| Crystal | Case | Method | Remark | log10 of the uptake rate ratio of Mo(110) to Si3N4 at 250 °C |
|---|---|---|---|---|
| clean Mo(110) vs. a-Si3N4, σ(NH2) = 4.3 nm⁻², σ(NH) = 4.3 nm⁻² | initial uptake of MoO2Cl2 after the inhibitor phenol (100 Pa; a layer with a one-molecule gap in each cell wherever it stays), under 10 Pa of precursor | transition-state theory on optB88-vdW//r2SCAN+rVV10 (no better than guessing on published processes) | r2SCAN+rVV10 missed its lab check on sticking probabilities; first steps on ideal surfaces, not a film's selectivity; one patch of a glass that a learned potential made; the slab has a lower form; this approach missed its lab check on selectivity; uptake on Mo(110) may be too high | 0.7 |